At the DFT-PBEsol level, Sn3SiO8 (space group P2/m) shows a calculated band gap Eg of 1.46 eV.
According to PET-OMat-S (machine-learned potential), Ta5P6 (space group P63/mcm) (+3% uniaxial strain along [11-20], other dimensions held) has a strain energy Es of 7.942 meV atom⁻¹ and an applied uniaxial stress (σ > 0 for tension) of 4.892 GPa.
At the PET-OMat-S (machine-learned potential) level, Ta5NbN6 (space group Cm) shows a GH of 179.7 GPa, a VRH-averaged elastic modulus E of 451.3 GPa, a ν_VRH of 0.255, an aggregate compressional wave velocity VP of 6.511 km s⁻¹, a speed of sound (shear waves, polycrystal) of 3.732 km s⁻¹ and a Debye temperature derived from elastic moduli of 545.2 K.
At the DFT-PBEsol level, CdGeSi2O7 (space group C2) shows a density of 4.881 g/cm3, an average nearest-neighbor distance of 1.706 Å, a unit cell dimension a of 6.632 Å, a b of 8.137 Å, a lattice parameter c of 4.549 Å and a β (conventional cell) of 101.8 deg.
According to PBE+D3(BJ), Sn4S4Se3Te (space group P3m1) (-1% uniaxial strain along [11-20]) has a density of electronic states g(E) within roughly 0.4 eV on either side of the Fermi level of 0.162 states/eV per atom, a strain energy Es of 0.705 meV atom⁻¹ and an applied uniaxial stress (σ > 0 for tension) of -0.846 GPa.
According to DFT-r2SCAN, Sc5InN6 (space group P2/m) has a directional harmonic mean hole mass ⟨1/mh*⟩⁻¹ of 0.473 m_0.
According to rev-vdW-DF2, SnHgS2 (space group R3m) has a density of 6.065 g/cm3, an average nearest-neighbor distance of 2.607 Å, a unit cell dimension a of 4.011 Å, a lattice parameter c of 22.61 Å and a mean Sn-site bond distance (CN = 3) of 2.740 Å.
According to DFT-PBE, CsSrClI2 (space group P4/mmm) has a heat of formation of -1.95 eV atom⁻¹.